DFT results

Calculations on a single Pt adatom on monolayer WS2 under 1.5% of biaxial tension with r2SCAN+rVV10 yield a d(ad–S), shortest, most stable site of 2.30 Å, an adsorption height at the most stable site, measured from the clean surface's topmost atom of 1.20 Å, a q_Bader at the most stable adsorption site of 0.05 e and an abs(m_s) of the adatom from Hirshfeld partitioning, lowest-energy adsorption site of 0.00 Bohr magnetons. Calculations on a single antimony adatom supported on monolayer ZrS2 in the 1T phase with r2SCAN+rVV10 yield a d(ad–S), shortest, most stable site of 2.42 Å, an adsorption height at the most stable site, measured from the clean surface's topmost atom of 1.90 Å, a q_Bader at the most stable adsorption site of 0.38 e and an abs(m_s) of the adatom from Hirshfeld partitioning, lowest-energy adsorption site of 0.81 Bohr magnetons.